DFT results

Re substituting for Mo at the Σ5 (310)[001] symmetric tilt grain boundary in bcc Mo, 1 Re atom per 0.31 nm² of GB, loaded normal to the GB at 0 K, lateral dimensions fixed, 52-site bicrystal, minimum width 5.2 Å, GB spacing 13 Å, strain relative to the clean bicrystal length, tension positive by RPBE -> normal stress σ at a strain of 0% -0.2 GPa, normal stress σ at a strain of 3% 10.3 GPa, normal stress σ at a strain of 6% 18.6 GPa, normal stress σ at a strain of 9% 24.4 GPa, normal stress σ at a strain of 12% 24.4 GPa, normal stress σ at a strain of 12.75% 24.5 GPa
Ge substituting for Cu at the Σ5 (210)[001] symmetric tilt grain boundary in fcc Cu, one Ge atom per 0.14 nm² of boundary, pulled along its normal at 0 K with the lateral lattice held, 30-site bicrystal 3.6 Å across at its narrowest with boundaries 12 Å apart, strain counted from the clean bicrystal's length, tension positive by RPBE (remark: not fully relaxed) -> normal stress σ at a strain of 13.5% 7.3 GPa, normal stress σ at a strain of 15% 6.9 GPa